At the SevenNet-l3i5 (machine-learned potential) level, ZrMo$_{3}$Si$_{8}$ (#21) shows a modulus of rigidity (Hill average) of 70.24 GPa and an aggregate Young's modulus Y (VRH) of 183.2 GPa. At the PW91 level, Sr$_{2}$FeVO$_{6}$ (#123) (remark: doubtful: it includes the strain energy of another functional's geometry) shows an E$_{f}$ of -2.41 eV/atom. According to HSE06@PBE, InOF (#70) (+1.5% equibiaxial strain in (010), other strain components zero) has a calculated direct gap E$_{g}$,dir of 2.615 eV. According to GGA-PBEsol, BaMoO2S (P4/mmm) has a ρ$_{calc}$ of 6.210 g/cc, an average nearest-neighbor distance ⟨d$_{NN}$⟩ of 2.283 Å, a length of lattice vector a of 4.102 Å, a lattice constant c of 4.724 Å and a mean distance between the barium site and the 12 closest atoms of 3.053 Å. At the GGA-PBE level, BeCdSi$_{2}$P$_{4}$ (#82) (pressure: 12 GPa) shows a length of lattice vector a of 5.191 Å, a lattice constant c of 10.15 Å, a ρ$_{calc}$ of 3.660 g/cc, an average nearest-neighbor distance ⟨d$_{NN}$⟩ of 2.176 Å, a shortest P–X distance (X in the first shell) of 2.115 Å and a largest P–ligand distance in the first coordination shell of 2.428 Å. According to rVV10, CrBN$_{2}$ (#187) (remark: doubtful) has a max. atomic spin moment m$_{s}$ of 0.790 μB. According to GGA-PBEsol, Zn2SnGeN4 (Pc) has a volume of 12.4 Å^3/atom. At the Stillinger-Weber (force field) level, HgZn$_{3}$S$_{3}$Te (#8) (ε_[001] = -0.75%, uniaxial) shows a volume of 23.0 Å^3/atom.